The Mn_Fe defect in F6FeV (space group R-3) (1 out of 4) was studied in r2SCAN, where its lattice constant a equals 5.105 Å, its lattice constant c equals 13.51 Å, its mean distance from the doped site to its 6 nearest neighbours equals 2.064 Å and its change in volume per atom equals 1.147 %.